LaTiIr2Ga (I-4m2)
functional: optB88-vdW
density of electronic states g(E) within roughly 0.2 eV on either side of the Fermi level: 0.847 states/eV per atom